gas-phase dissociative ionization e⁻ + Ru(CO)2(tBu-dad) → Ru(CO)2 + tBu-dad⁺ + 2 e⁻, tBu-dad: 1,4-di-tert-butyl-1,4-diazabutadiene; PBE0-D3(BJ)//ωB97X-D3(BJ) (remark: not checked against measurements; a ground state's spin is unsure); thermochemical threshold energy at 0 K 11.09 eV
layered hexagonal GaN alloyed with In (8.33% of the cation sublattice), flat layers imposed, Ga44In4N48 SQS supercell, one configuration, coherent with wurtzite (0001) at -2% biaxial strain; HSE06 on r2SCAN+rVV10 geometries (remark: not checked against measurements); energy relative to the wurtzite film 652.2 meV per formula unit
InF3(01-12) surface, ligand transfer F* + Ga(CH3)3 → CH3* + GaF(CH3)2, which hands CH3 to a top In atom (originally bonded to 6 F), 1.17 nm² slab cell; ωB97M-V//r2SCAN+rVV10 (remark: not checked against measurements; a ligand has nearly transferred in the adsorbed state); adsorption energy before reaction (negative if bound) -1.28 eV
clean Ru(0001), band of the Ti-N stretch of N bonded to two C and Ti (one mode per cell) at the reacting site after the step Ti(NMe2)4 → Ti(NMe2)3* + NMe2*, 1.0 nm² per periodic cell; r2SCAN+rVV10 (remark: the product may have lower forms); mean length of the stretching bonds 1.923 Å; Cartesian force constant between the bond's two atoms (along the bond) 15.2 eV/Å²; share of the named motion in the band 46 %
C_i near SiO2 on polar-face 4H-SiC (model 3), Δz = 1.5 Å into 4H-SiC from interface 1 (SiO2 on the (0001) Si face), bonded to 2 C + 1 Si when q = +2 and to 1 C + 3 Si when q = -2; r2SCAN (remark: one site in one model; the defect moves or rebonds away from this site; its depth differs with its charge; the same calculation in HSE06 missed its lab check); transition level above valence band of 4H-SiC (+2/+1) 0.03 eV; transition level above valence band of 4H-SiC (+1/0) 0.80 eV
amorphous In-Ga-Zn oxide (In:Ga:Zn = 3:1:2), Zn atom (neighbours O at 1.95, 2.02 and 2.03 Å; H at 1.75 Å; nearest metal In at 2.93 Å; 1.74 Å from the defect) at an O vacancy holding one H (charge -1; as H on metal; the missing O was bonded to 1 In and 3 Zn; nearest metals Zn at 1.7 Å, Zn at 1.9 Å, In at 2.0 Å, Zn at 2.1 Å and Zn at 3.3 Å); LAK ΔSCF on r2SCAN geometries (remark: not checked against measurements; a learned potential made the glass; it may ionize in a larger cell; metals trap two of the electrons, and in HSE06 such forms are almost never as stable as charge +1; without the cell's charged background, about 0.2 eV higher per unit of positive charge); core-level Zn 2p binding-energy shift (relative to its element's mean in the defect-free film) 0.12 eV
a-InGaZnO (In:Ga:Zn = 4:2:3), O atom (bonded to 3 In; 3.26 Å from the defect) at interstitial H (charge +1; as a hydroxyl; nearest metals In at 2.6 Å, In at 2.7 Å, In at 2.8 Å, In at 2.9 Å and Ga at 3.1 Å); r2SCAN (remark: not checked against measurements; a learned potential made the glass; without the cell's charged background, about 0.2 eV higher per unit of positive charge; with the core hole its sign may differ); initial-state O 1s binding-energy shift (relative to its element's mean in the defect-free film) 0.34 eV; initial-state O 1s binding-energy shift (relative to the same atom without the defect) 0.36 eV
TiSi [Pnma], stoichiometric compound; RPBE + transition-state theory with r2SCAN vibrations (remark: the same calculation in r2SCAN missed its lab check on diffusion in compounds; leaves out a mechanism that could be faster; a lower path may exist); log10 of the net-transport (not tracer) diffusivity of Ti in cm²/s at 100 °C (along c) -71.1; log10 of the net-transport (not tracer) diffusivity of Ti in cm²/s at 300 °C (along c) -45.9; log10 of the net-transport (not tracer) diffusivity of Ti in cm²/s at 400 °C (along c) -39.0
amorphous Ga-Zn oxide (Ga:Zn = 5:1), O atom (bonded to 2 Ga and 1 Zn; 3.84 Å from the defect) at interstitial H (charge +1; as a hydroxyl; nearest metals Ga at 2.4 Å, Zn at 2.5 Å, Ga at 3.0 Å, Ga at 3.1 Å and Ga at 3.2 Å); LAK on r2SCAN geometries (remark: such values missed their lab check; a learned potential made the glass); quadrupole coupling C_Q of ¹⁷O 4.80 MHz
SiH3N(CH3)2* scission to SiH2N(CH3)2* + H* over Ni-terminated δ-phase Ni2Si (100) (lattice axes b < a < c) carrying 2.9 preadsorbed CH2CHCH2 per nm², slab cell with a surface area of 1.05 nm²; r2SCAN+rVV10//rev-vdW-DF2 (remark: the same calculation in rev-vdW-DF2 missed its lab check on clean surfaces' barriers; the layer rearranges into a higher form than its reference, and a lower one may exist; the top lies below the separated reactants or products); energy of the transition state relative to the gas-phase reactant -1.77 eV; energy of the transition state less that on the clean surface, both relative to the gas 0.66 eV
CdTe [F-43m], Na interstitial at the Cd-terminated core of the Frank partial dislocation of interstitial character, 1/3⟨111⟩ partial dislocation, line along ⟨110⟩, fault in the (111) plane, core configuration of lowest energy found, periodic images of the defect 18.5 Å apart along the line; HSE06 on r2SCAN geometries (remark: the same calculation in r2SCAN missed its lab check in Si; the core shifts or is rebuilt, so it depends on the defects' spacing; includes the potential of a charged line, which depends on the cell); binding energy to the dislocation (positive if they attract, Fermi level 0.93 eV above the valence band) 0.50 eV; binding energy to the dislocation (positive if they attract, Fermi level 1.49 eV above the valence band) 0.52 eV
protolysis reaction RuCl4(g) + (CH3)3CNH2(g) → Ru((CH3)3CNH)Cl3(g) + HCl(g); ωB97X-D3(BJ) (remark: a ground state's spin is unsure); activation entropy at 298 K and 1 bar (from separated reactants, singlet path) -180.4 J/(mol K); zero-point contribution to the activation enthalpy (from separated reactants, singlet path) -5.6 kJ/mol
reaction Al(CH3CH(CH2)CH3)3* → Al(CH3CH(CH2)CH3)2* + CH3CH(CH2)CH3* on Al/Ni-terminated NiAl(110) precovered with 2.4 Me-amd per nm², 1.64 nm² cell, Me-amd: N,N'-dimethylacetamidinate; harmonic transition-state theory on r2SCAN+rVV10//rev-vdW-DF2 (remark: the same calculation in rev-vdW-DF2 missed its lab check on clean surfaces' barriers; the layer rearranges into a higher form than its reference, and a lower one may exist; any barrier to entering the layer is left out; may be too fast, as any rise to the separated fragments isn't counted); log10 of the reaction probability per collision from the gas (300 °C, if the layer doesn't block it) -5.8
gas-phase dissociation SbMe2(SMe)⁺ → SbMe2 + SMe⁺ (rearranged); ωB97M-V//ωB97X-D3(BJ) (remark: not checked against measurements); dissociation energy at 0 K 2.47 eV
one Ga atom on free-standing monolayer InSe with one Se vacancy in the upper face; rev-vdW-DF2 on r2SCAN+rVV10 geometries (remark: the same calculation in r2SCAN+rVV10 missed its lab check; a lower state that displaces an atom of the sheet isn't counted); binding energy (at its deepest site, against the free atom, positive if bound) 1.70 eV; energy relative to an adatom on the pristine sheet (at its deepest site) -0.35 eV
AlF3, recoiling F atom, α-AlF3 structure, bonded to 2 Al, 176-atom cell at 0 K, kicked along [-0.81 -0.19 1 0.1], 79° from pointing at a bonded neighbour, on a line that passes 0.8 Å from the F atom 3.3 Å ahead, one trajectory after a recoil of 35.7 eV; r2SCAN molecular dynamics; potential energy over the perfect crystal's (at 30.11 fs) 17.92 eV; potential energy over the perfect crystal's (at 44.79 fs) 21.86 eV; potential energy over the perfect crystal's (at 69.43 fs) 23.29 eV; potential energy over the perfect crystal's (at 103.52 fs) 19.30 eV; potential energy over the perfect crystal's (at 151.46 fs) 18.16 eV; potential energy over the perfect crystal's (at 229.11 fs) 15.00 eV
interstitial H near the interface of Si3N4 on the polar faces of GaN, in GaN, 2.3 Å from the Ga-face GaN(0001)/Si3N4 interface (no. 1), bonded to 1 N for q = +1 and 2 Ga for q = -1; HSE06 (remark: one site in one model); net spin moment (charge state 0) 1 μB; length of the H atom's shortest bond, to Ga (charge state 0) 1.949 Å; intrinsic atomic orbital (IAO) charge of the H atom (charge state 0) 0.05 e; largest Hirshfeld spin of one atom, on H (charge state 0) 0.35 μB
hydroxylated (001) surface of anatase TiO2 with 4.7 terminal OH groups per nm², Ti atom (in C9H24N3Ti; bonded to 3 N, and to O of the surface) of the adsorbed product of the step O-H* + Ti(NEtMe)4 → O-Ti(NEtMe)3* + HNEtMe, surface concentration Γ = 0.78 nm⁻²; r2SCAN on r2SCAN+rVV10 geometries (remark: the real surface's full reconstruction is left out; the product may have lower forms); Bader charge of Ti (ground state) 2.03 e; Bader charge of Ti (with the core hole, counting its charge) 1.77 e; adsorbate's gain of Bader electrons with the core hole (which overstates the charge transfer) 0.18
a-InGaZnO (In:Ga:Zn = 2:1:3), Ga atom (bonded to 4 O; 2.07 Å from the defect) at an O vacancy (charge +2; the missing O was bonded to 2 Ga and 2 Zn; nearest metals Ga at 2.1 Å, Zn at 2.2 Å, Zn at 2.4 Å, Ga at 2.4 Å and Zn at 3.2 Å); LAK on r2SCAN geometries (remark: such values missed their lab check; a learned potential made the glass); quadrupole coupling C_Q of ⁷¹Ga 32.3 MHz
amorphous In-Ga-O with In:Ga = 2:1, O atom (bonded to 1 In and 2 Ga; 2.41 Å from the defect) at an O vacancy holding one H (charge -1; as H on metal; the missing O was bonded to 1 In and 2 Ga; nearest metals In at 1.5 Å, Ga at 2.1 Å, Ga at 2.1 Å, In at 3.2 Å and Ga at 3.4 Å); LAK on r2SCAN geometries (remark: such values missed their lab check; a learned potential made the glass; the structure isn't a minimum in HSE06; it may ionize in a larger cell; metals trap two of the electrons, and in HSE06 such forms are almost never as stable as charge +1); quadrupole coupling C_Q of ¹⁷O 5.38 MHz
4H-SiC, substitutional phosphorus impurity at the silicon site complexed with a carbon-on-silicon antisite defect, 4H polytype, charge -1, C1 symmetry, local vibrational mode: the only one found about its light atoms, mainly a stretch of C-P; PBEsol at r2SCAN's lattice (remark: further local modes may be missing; may lie within the host's longitudinal optical band); harmonic wavenumber 992 cm-1
O vacancy near the interface of HfO2/SiO2 on Si(001) (model 2), depth 3.1 Å into a-HfO2 from the second SiO2–HfO2 interface (interface 3), bonded to 3 Hf; HSE06 (remark: one site in one model; shallow levels aren't counted; a nearby site is lower; a lower state of another sort isn't counted; includes a wider rearrangement of the stack; a lower structure may be missing); stable charge with the Fermi level at the VBM of Si 2 e; stable charge with the Fermi level at the CBM of Si 0.00 e
MgZn3Se4 [P-43m], substitutional copper impurity at the zinc site, chemically ordered alloy; r2SCAN (remark: the spin is unsure); unpaired electrons (charge +1) 2; unpaired electrons (charge 0) 1; unpaired electrons (charge -1) 0.0; local moment on the Cu atom (charge +1, in its PAW sphere) 0.46 μB; local moment on the Cu atom (charge 0, in its PAW sphere) 0.38 μB
wurtzite GaN [P6_3mc], substitutional sulfur impurity at the nitrogen site complexed with a substitutional iron impurity at the gallium site, charge 0, spin 2, about Cs symmetry, nucleus: N with 4 Ga at 1.96 to 1.97 Å, 2.8 Å from the atom with the most spin; PBEsol on HSE06 geometries; isotropic ¹⁴N hyperfine coupling a 4.26 MHz; axial ¹⁴N hyperfine coupling b (A∥ = a + 2b) 0.45 MHz; quadrupole coupling eQVzz/h of ¹⁴N 0.15 MHz; net spin on the atom (in its Voronoi cell) 0.034 electrons
rutile SnO2 [P42/mnm], Co on Sn's site, charge -1, spin 2, about D2h symmetry, nucleus: O with 1 Co at 2.01 Å and 2 Sn at 2.05 Å, 2.01 Å from the atom with the most spin, mean of 2 alike; r2SCAN on HSE06 geometries (remark: in a test radical the isotropic part was over 25% off the all-electron value); isotropic ¹⁷O hyperfine coupling a -20.8 MHz; axial ¹⁷O hyperfine coupling b (A∥ = a + 2b) -3.18 MHz
formation of Rh(CH2CHCH2)(CO)* and CO* from Rh(CH2CHCH2)(CO)2* on the Al/Rh-terminated (110) facet of RhAl already carrying 15.8 Rh adatoms per nm², slab cell with a surface area of 1.01 nm²; harmonic transition-state theory on rev-vdW-DF2 (remark: this method missed its lab check on clean surfaces' barriers; it may split as it lands; may be too fast, as any rise to the separated fragments isn't counted); log10 of the forward rate constant in s⁻¹ (200 °C) 11.8; log10 of the forward rate constant in s⁻¹ (300 °C) 12.1; log10 of the forward rate constant in s⁻¹ (400 °C) 12.3
P-4m2 GaAlAs2 doped with 1.4×10²¹ cm⁻³ Cd (12.5% of the Al sites), periodically doped ordered alloy, neutral impurities, r2SCAN cell parameters from before doping, excluding SOC; TASK on r2SCAN geometries (remark: the same calculation in HSE06 missed its lab check; the mass is rough, as the band is strongly mixed); optical effective mass of the holes 0.528 m_e; unscreened plasma energy 1.89 eV
Ge(100) 2×1 with each dimer OH-capped on one atom and H-capped on the other, the OH-capped atoms all on the same side of the row, and 2.3 F per nm² substituted for OH, removal of one surface atom as GeF2(g), 1.28 nm² slab cell; rev-vdW-DF2//r2SCAN+rVV10 (remark: not checked against measurements; an upper bound); removal energy (at the easiest site found, with any ligands taken from the surface) 2.72 eV
a-SiO2 with 2.1 OSi(CH3)3 and 2.1 OH per nm², recoil ejection of Si(OH)2 from the surface, centre-of-mass kick of 17.43 eV on Si(OH)2 along the outward normal, anchored by 2 Si-O bonds, Si 4.83 Å under the highest atom, 1.45 nm² cell, 0 K, one trajectory, fragment defined as the kicked atoms plus attached ligands, excluding any that came off; r2SCAN molecular dynamics (remark: may be off, as the trajectory didn't conserve energy well; a learned potential made the glass); force pulling the departing fragment back (at 340.7 fs) -0.86 eV/Å; force pulling the departing fragment back (at 395.72 fs) 0.81 eV/Å; force pulling the departing fragment back (at 454.26 fs) -0.85 eV/Å; force pulling the departing fragment back (at 501.87 fs) 0.49 eV/Å
O_i near the a-HfO2/a-InGaZnO4 interface, interface 1, 3.8 Å deep in a-HfO2, charge +2 bonded to 3 Hf, charge -2 bonded to 1 Ga + 2 Hf + 1 In; HISS (remark: one site in one model; the defect moves or rebonds away from this site; not converged with the cell's size; the same calculation in HSE06 missed its lab check); transition level above valence band of amorphous InGaZnO4 (+2/0) 2.16 eV
ferroelectric o-phase (Pca21) Hf0.5Zr0.5O2 (001) layer between two grounded Mo (110) contacts, 8 cation planes thick, ordered alloy, bcc Mo strained to fit the film, abrupt single-domain model, polarization counted from cubic fluorite, with Hf in place of all the outermost cations at its top interface, polarized away from the top interface; TASK on r2SCAN+rVV10 geometries (remark: the same calculation in HSE06 missed its lab check); electron barrier (interface that the polarization points away from) 1.86 eV; electron barrier (interface that the polarization points toward) 1.94 eV; hole barrier (interface that the polarization points away from) 3.47 eV; hole barrier (interface that the polarization points toward) 3.40 eV
GaAl3P4 [P-43m], molybdenum at an interstitial site, chemically ordered alloy; DD-RSH-CAM (remark: a lower state may be missing; this method missed its lab check on levels); emission width at 300 K (hole capture at charge 0) 0.24 eV